Calculated properties

r²SCAN+rVV10 predicts that an O atom (in O4Ru; bonded to Ru, and to 3 Mo of the surface; one of 2 alike) of reacted RuO4 (split into O3Ru (on Mo) and O (on Mo)) on Mo(110)-(2×1) with 0.5 ML of O in threefold hollow sites (adsorbate coverage of 0.89 per nm²) (remark: other products may be lower) has an O–Ru bond length of 2.31 Å, a shortest O(adsorbate)–Mo(surface) bond length of 1.99 Å, a longest O–Mo bond length to the surface of 2.12 Å and a vertical position with respect to the top non-H surface atom prior to adsorption of 0.1 Å.
r²SCAN+rVV10 predicts that an O atom (bonded to Ru, and to Ir of the surface; one of 3 alike) of intact adsorbed RuO4 on bare Ir(111) slab (adsorbate coverage of 0.98 per nm²) (remark: at best metastable, as a reacted form is lower) has an O–Ru bond length of 1.91 Å, a bond length between adsorbate O and surface Ir of 1.90 Å and a vertical position with respect to the top non-H surface atom prior to adsorption of 1.9 Å.
r²SCAN+rVV10 predicts that an O atom (in O3Ru; bonded to Ru, and to Al and Ru of the surface) of reacted RuO4 (split into O2Ru (on Al and Ru) and 2 × O (on Al and Ru)) on pristine RuAl(110) (adsorbate coverage of 1.00 per nm²) (remark: other products may be lower) has an O–Ru bond length of 1.95 Å, a bond length between adsorbate O and surface Al of 1.83 Å, a bond length between adsorbate O and surface Ru of 2.09 Å and a vertical position with respect to the top non-H surface atom prior to adsorption of 1.5 Å.
r²SCAN+rVV10 gives an O atom (bonded to Ru; one of 2 alike) of intact adsorbed RuO4 on hydroxylated (-111) surface of monoclinic HfO2 with 2.3 terminal and 2.3 bridging OH groups per nm² (adsorbate coverage of 0.76 per nm²) an O–Ru bond length of 1.69 Å and a vertical position with respect to the top non-H surface atom prior to adsorption of 2.3 Å.